DFT results

rev-vdW-DF2 run on N(CH3)2 adsorbed on the θ-phase CuAl2 (101) surface, Al/Cu-terminated, 1.41 nm² of surface per periodic cell finished: work function at an adsorbate density of 2.8 nm⁻² = 3.52 eV, q_Bader per adsorbate (average, 2.8 nm⁻²) = -0.73 e, work function at an adsorbate density of 3.6 nm⁻² = 3.47 eV, q_Bader per adsorbate (average, 3.6 nm⁻²) = -0.74 e, work function at an adsorbate density of 4.3 nm⁻² = 3.11 eV, q_Bader per adsorbate (average, 4.3 nm⁻²) = -0.74 e
RPBE on rescaled r2SCAN geometries run on TaC (Fm-3m), free-standing 0.44 nm diameter [100] nanowire, 6 atoms per repeat, as Ta3C3 (remark: this method missed its lab check on elements' work functions) finished: work function = 3.72 eV
r2SCAN meta-GGA run on OsSi (Pm-3m), free-standing 3.95 nm thick (110) film, 19 atomic layers (remark: this method missed its lab check on elements' work functions) finished: work function = 5.11 eV
r2SCAN meta-GGA run on silver (Ag) (Fm-3m), unsupported 1.19-nm-thick nanosheet with (111) faces, made, 5 atomic planes, ordered array of 6.9 Cl adatoms per nm² on the upper surface (remark: this method missed its lab check on elements' work functions) finished: mean work function φ (upper and lower surfaces) = 5.24 eV
RPBE on rescaled r2SCAN geometries run on dimolybdenum nitride (Mo2N) (I4_1/amd), freestanding nanowire (growth direction [100], diameter 0.93 nm), Mo16N8 per period, 24 atoms in total (remark: this method missed its lab check on elements' work functions) finished: work function = 3.59 eV
PBEsol on rescaled r2SCAN geometries run on TiSi2 (Fddd), free-standing 1.24 nm thick (010) film, with a the shortest axis and c the longest, 18 atomic layers, both faces Si-terminated and cut 0.72 Å above the next Ti layer, with 4.9 N atoms/nm² adsorbed in an ordered layer on the top face (remark: this method missed its lab check on elements' work functions; partly reconstructed from the ideal cut) finished: mean work function φ (upper and lower surfaces) = 5.08 eV
rev-vdW-DF2 run on CHC adsorbed on Rh(100), 1.16 nm² of surface per periodic cell finished: work function at an adsorbate density of 0.9 nm⁻² = 5.18 eV, q_Bader per adsorbate (average, 0.9 nm⁻²) = -0.45 e, work function at an adsorbate density of 3.4 nm⁻² = 4.64 eV, q_Bader per adsorbate (average, 3.4 nm⁻²) = -0.46 e, work function at an adsorbate density of 5.2 nm⁻² = 4.23 eV, q_Bader per adsorbate (average, 5.2 nm⁻²) = -0.47 e
PBEsol on rescaled r2SCAN geometries run on HfSi2 (Cmcm), free-standing 0.82 nm diameter [100] nanowire, 12 atoms per repeat, as Hf4Si8 (remark: this method missed its lab check on elements' work functions; partly reconstructed from the ideal cut) finished: work function = 4.19 eV
r2SCAN on rescaled PBEsol geometries run on nickel (Ni) (Fm-3m), freestanding nanowire (growth direction [100], diameter 0.59 nm), 9-atom repeat unit (remark: this method missed its lab check on elements' work functions) finished: work function = 4.16 eV
rev-vdW-DF2 run on adlayer of EtCp on Al-terminated NiAl(100), 1.49 nm² of surface per periodic cell finished: work function at an adsorbate density of 0.7 nm⁻² = 3.85 eV, q_Bader per adsorbate (average, 0.7 nm⁻²) = -2.07 e, work function at an adsorbate density of 1.3 nm⁻² = 3.53 eV, q_Bader per adsorbate (average, 1.3 nm⁻²) = -2.08 e, work function at an adsorbate density of 2.0 nm⁻² = 3.37 eV, q_Bader per adsorbate (average, 2.0 nm⁻²) = -2.09 e
RPBE//r2SCAN+rVV10 run on initially unpassivated tantalum (110) surface with oxygen adsorbed to an areal density of 4.3 atoms/nm², simulation cell with a 0.92 nm² cross-section parallel to the surface (remark: r2SCAN+rVV10 missed its lab check on level shifts) finished: work function = 4.11 eV, shift in work function (ΔΦ) caused by the surface modification = -0.52 eV
RPBE on rescaled r2SCAN geometries run on Al2Sc (Fd-3m), unsupported 2.84-nm-thick nanosheet with (111) faces, made, slab of 25 atomic layers cleaved to leave Al 1.64 Å above the underlying Sc plane on each face (remark: this method missed its lab check on elements' work functions) finished: work function = 4.23 eV
RPBE//r2SCAN+rVV10 run on clean (100) surface of cubic TaN after uptake of 10.4 H atoms/nm², simulation cell with a 0.77 nm² cross-section parallel to the surface (remark: a rebuilt layer, which a real surface needn't reach; the slab may be too thin; the starting surface has a lower form) finished: work function = 3.63 eV, shift in work function (ΔΦ) caused by the surface modification = 0.69 eV
rev-vdW-DF2//r2SCAN+rVV10 run on S-covered CoSi2(111), Si-Co-Si trilayer terminated (12.8 S per nm², starting from the bare surface), simulation cell with a 1.10 nm² cross-section parallel to the surface (remark: a rebuilt layer, which a real surface needn't reach) finished: work function = 5.56 eV, shift in work function (ΔΦ) caused by the surface modification = 0.26 eV
PBEsol on rescaled r2SCAN geometries run on Ta2N (P-3m1), free-standing 2.45 nm thick (0001) film, 15 atomic layers, both faces Ta-terminated and cut 1.26 Å above the next N layer (remark: this method missed its lab check on elements' work functions) finished: work function = 5.00 eV
RPBE//r2SCAN+rVV10 run on formerly bare ZrN(100) after exchanging 9.5 N per nm² for O at 2 O per N, simulation cell with a 0.84 nm² cross-section parallel to the surface (remark: a rebuilt layer, which a real surface needn't reach; the slab may be too thin) finished: work function = 2.88 eV, shift in work function (ΔΦ) caused by the surface modification = 0.76 eV
r2SCAN+rVV10 run on initially unpassivated gold (100) surface with sulfur adsorbed to an areal density of 11.9 atoms/nm², simulation cell with a 1.34 nm² cross-section parallel to the surface (remark: a rebuilt layer, which a real surface needn't reach; this method missed its lab check on level shifts) finished: work function = 6.01 eV, shift in work function (ΔΦ) caused by the surface modification = 0.89 eV
PBEsol on rescaled r2SCAN geometries run on vanadium disilicide (VSi2) (P6_222), unsupported 0.74-nm-thick nanosheet with (10-11) faces, made, 16-atomic-layer slab with two Si-terminated surfaces, each cleaved 0.60 Å above the underlying Si layer (remark: this method missed its lab check on elements' work functions) finished: work function = 5.03 eV
r2SCAN+rVV10 run on initially bare W(110), after adsorbing 7.1 Br per nm², 0.85 nm² cell (remark: this method missed its lab check on level shifts) finished: work function = 4.25 eV, shift in work function (ΔΦ) caused by the surface modification = -0.68 eV
rev-vdW-DF2 run on BH adsorbed on Ir(100), 1.19 nm² of surface per periodic cell finished: work function at an adsorbate density of 0.8 nm⁻² = 5.84 eV, q_Bader per adsorbate (average, 0.8 nm⁻²) = 0.14 e, work function at an adsorbate density of 2.5 nm⁻² = 5.89 eV, q_Bader per adsorbate (average, 2.5 nm⁻²) = 0.15 e, work function at an adsorbate density of 5.0 nm⁻² = 5.95 eV, q_Bader per adsorbate (average, 5.0 nm⁻²) = 0.16 e
RPBE on rescaled r2SCAN geometries run on TiN (Fm-3m), free-standing 5.08 nm thick (100) film, 24 atomic layers (remark: this method missed its lab check on elements' work functions) finished: work function = 2.77 eV
RPBE on rescaled r2SCAN geometries run on Al3Ir (P6_3/mmc), unsupported 1.07-nm-thick nanosheet with (11-20) faces, made, 5-layer slab (remark: this method missed its lab check on elements' work functions) finished: work function = 4.47 eV
r2SCAN+rVV10 run on initially unpassivated niobium (110) surface with hydrogen adsorbed to an areal density of 19.6 atoms/nm², simulation cell with a 0.92 nm² cross-section parallel to the surface (remark: this method missed its lab check on level shifts) finished: work function = 4.37 eV, shift in work function (ΔΦ) caused by the surface modification = -0.32 eV
r2SCAN meta-GGA run on tantalum arsenide (TaAs) (I4_1md), unsupported 2.93-nm-thick nanosheet with (001) faces, made, thickness: 20 atomic layers, surfaces: nonequivalent, top termination: Ta (remark: this method missed its lab check on elements' work functions; magnetic here, unlike the bulk, perhaps spuriously) finished: mean work function φ (upper and lower surfaces) = 4.65 eV
RPBE on rescaled r2SCAN geometries run on tantalum disilicide (TaSi2) (P6_222), unsupported 0.22-nm-thick nanosheet with (0001) faces, made, 1-atomic-layer slab (remark: this method missed its lab check on elements' work functions; the relaxation wasn't fully converged) finished: work function = 4.77 eV
r2SCAN+rVV10 run on single Zr atom on freestanding 1T-TiS2 monolayer with two S vacancies at nearest sites on opposite faces, adsorption configuration, supercell of 46 atoms excluding the adatom finished: work function on the side with the atom = 4.92 eV
rev-vdW-DF2//r2SCAN+rVV10 run on initially unpassivated palladium (100) surface with chlorine adsorbed to an areal density of 9.9 atoms/nm², simulation cell with a 1.21 nm² cross-section parallel to the surface (remark: its electronic state is in doubt; r2SCAN+rVV10 missed its lab check on level shifts; r2SCAN+rVV10's magnetism here may be an artefact) finished: work function = 6.20 eV, shift in work function (ΔΦ) caused by the surface modification = 0.81 eV
r2SCAN meta-GGA run on molybdenum disilicide (MoSi2) (I4/mmm), unsupported 0.59-nm-thick nanosheet with (101) faces, made, atomic layers: 6, termination: Si on Mo (both surfaces), as-cut outer layer spacing: 0.99 Å, adsorbate: N (ordered, top surface), coverage: 7.4 atoms/nm² (remark: this method missed its lab check on elements' work functions; partly reconstructed from the ideal cut; magnetic here, unlike the bulk, perhaps spuriously) finished: mean work function φ (upper and lower surfaces) = 4.85 eV
r2SCAN meta-GGA run on Al3Hf (I4/mmm), unsupported 1.99-nm-thick nanosheet with (001) faces, made, D0₂₂ structure, 9 atomic layers, Al-terminated on both faces (remark: this method missed its lab check on elements' work functions) finished: work function = 4.28 eV
RPBE on rescaled r2SCAN geometries run on Ti (P63/mmc), free-standing 3.01 nm thick (0001) film, 13 atomic layers (remark: this method missed its lab check on elements' work functions) finished: work function = 3.98 eV
r2SCAN meta-GGA run on ScAl (Pm-3m), free-standing 0.51 nm thick (100) film, 3 atomic layers, both faces Al-terminated (remark: this method missed its lab check on elements' work functions) finished: work function = 4.10 eV
RPBE//r2SCAN+rVV10 run on initially unpassivated molybdenum (211) surface with sulfur adsorbed to an areal density of 6.2 atoms/nm², simulation cell with a 0.97 nm² cross-section parallel to the surface (remark: r2SCAN+rVV10 missed its lab check on level shifts; r2SCAN+rVV10's magnetism here may be an artefact) finished: work function = 4.52 eV, shift in work function (ΔΦ) caused by the surface modification = 0.59 eV